Computed values

cubic Bi1 Hg1 Na1 [F4̄3m] | DFT-r2SCAN | density: 8.25 g/cm³ | energy above competing phases: -13 meV/atom | cohesive energy: 1.56 eV/atom | states at Fermi level: 0.13 per eV per atom
LiCuBeSe2 [P-4m2] | DFT-r2SCAN | density: 4.78 g/cm³ | energy above competing phases: 129 meV/atom | cohesive energy: 3.59 eV/atom
monoclinic Br1 Cl4 Zr1 [C2] | optB86b-vdW | density: 2.69 g/cm³ | energy above competing phases: 51 meV/atom
TaNiH2 [Cmcm] | DFT-r2SCAN | density: 11.96 g/cm³ | cohesive energy: 4.48 eV/atom | states at Fermi level: 0.30 per eV per atom
Mg2RhPt [Fm-3m] | DFT-PBEsol | density: 9.68 g/cm³ | states at Fermi level: 0.35 per eV per atom
trigonal Ba2 H2 Te1 [P3̄m1] | r²SCAN+rVV10 | density: 4.48 g/cm³ | energy above competing phases: 77 meV/atom | cohesive energy: 3.50 eV/atom
tetragonal O8 Pb1 Ra1 W2 [I4̄] | DFT-r2SCAN | density: 7.79 g/cm³ | energy above competing phases: 16 meV/atom | cohesive energy: 6.02 eV/atom
rhombohedral Be1 Os3 Y2 [R3̄m] | DFT-PBEsol | density: 12.58 g/cm³ | states at Fermi level: 0.70 per eV per atom